DFT results

Within hybrid DFT (HSE06), pyrochlore Gd2Zr2O7 is found to have a computed bandgap of 4.60 eV.